PET-MAD-S 1.6+D3(BJ) (machine-learned potential) run on Zn2PAt (space group I-42d, No. 122) finished: bulk modulus B0 = 45 GPa
SCAN+rVV10 run on HfSiO4 (space group I41/amd), +0.5% uniaxial strain along [001] finished: strain energy Es = 0.292 meV atom⁻¹, uniaxial stress σ (positive in tension) = 2.005 GPa
DFT-r2SCAN run on Li2CdI4 (space group P-42m, No. 111), +1.2% biaxial strain in the (001) plane finished: lattice parameter a = 6.527 Å, cell parameter along the c axis = 6.164 Å, volumetric mass density = 4.009 g/cm^3, average nearest-neighbour interatomic distance = 2.787 Å, shortest I nearest-neighbour distance = 2.782 Å, longest I–X distance (X = first-shell neighbor) = 2.820 Å
DFT-r2SCAN run on ordered Sn0.25Ge0.75O2 (space group Cmmm, No. 65) finished: bulk modulus B0 = 238 GPa
r²SCAN+rVV10 run on MoNi2 (space group Fd-3m, No. 227) finished: E_f = 0.01 eV/atom
DFT-PBEsol run on Ca4NSbTe (space group Cmcm, No. 63) (remark: doubtful) finished: static εr = 19.3
DD-r²SCANH run on AsSeCl (space group P21/m) finished: calculated band-gap energy = 1.72 eV
DFT-PBEsol run on SrCa5S2Se4 (space group C2/m, No. 12) finished: E_f = -2.10 eV/atom